Calculated properties

orthorhombic Ni2Si in Pnma, ruthenium interstitial (Ru_i) | DFT-r2SCAN (remark: not checked against measurements; it pushes an atom of Ni off its site) | solution energy (against bulk Ru): 3.13 eV
hexagonal NbB2 in P6/mmm, germanium dopant on a boron site (GeB) | DFT-r2SCAN (remark: not checked against measurements; the ideal crystal is unstable in this method) | solution energy (against bulk Ge and bulk B): 4.65 eV
TiSi2O6 glass, one NO molecule, at the minimum-energy site of one simulation cell, centre 2.93 Å from the closest atom of the guest-free glass, closest contact N···Ti = 2.46 Å | PBE0-D3(BJ) on r²SCAN+rVV10 geometries (remark: not checked against measurements; a learned potential made the glass; the search can miss sites where the gas takes an electron or reacts) | solution energy (from the free gas, negative if bound): -0.43 eV
interstitial Ir atom in phosphosilicate glass with P/Si ratio 1/8, charge state q = +3, electron chemical potential at midgap, average over the cells' most stable sites | DFT-r2SCAN (remark: not checked against measurements; the glass is a bond-switching model) | solution energy (against bulk Ir): 10.40 eV | solution energy (against a free Ir atom): 3.30 eV